Computed values

According to PET-OMat-S (machine-learned potential), Al3 Ni5 [Cmmm, #65] (-1% biaxial strain in the (100) plane) has an energy relative to the unstrained cell of 1.264 meV/atom and a mean in-plane stress, positive in tension of -1.783 GPa.
At the GFN1-xTB (tight binding) level, B1 indium(III) phosphide (-2.25% uniaxial strain along [111]) shows an energy relative to the unstrained cell of 2.417 meV/atom and a uniaxial stress, positive in tension of -1.714 GPa.
According to GGA-PBEsol, hexagonal zinc(II) sulfide (+2.25% shear strain between [0001] and [11-20]) has an energy relative to the unstrained cell of 0.864 meV/atom and a shear stress of 0.638 GPa.
At the r2SCAN+SOC level, Cs2 F2 H4 K3 Na1 [C2, #5] (+0.5% biaxial strain in the (001) plane) shows an energy relative to the unstrained cell of 0.110 meV/atom and a mean in-plane stress, positive in tension of 0.150 GPa.
According to GGA-PBEsol, delafossite silver aluminum oxide [R3̄m, #166] (-1% biaxial strain in the (0001) plane) has an energy relative to the unstrained cell of 2.905 meV/atom and a mean in-plane stress, positive in tension of -3.920 GPa.
At the GGA-PBEsol level, cubic antiperovskite Ca3GeO [Pm-3m] (+1.5% uniaxial strain along [001]) shows an energy relative to the unstrained cell of 1.503 meV/atom and a uniaxial stress, positive in tension of 1.669 GPa.
According to CHGNet 0.3.0 (machine-learned potential), wurtzite CdTe [P63mc] (+1% uniaxial strain along [0001]) has an energy relative to the unstrained cell of 0.177 meV/atom and a uniaxial stress, positive in tension of 0.157 GPa.
At the PET-OMat-S (machine-learned potential) level, Al2 C2 Sr1 [P3̄m1, #164] (-1% biaxial strain in the (0001) plane) shows an energy relative to the unstrained cell of 2.677 meV/atom and a mean in-plane stress, positive in tension of -3.036 GPa.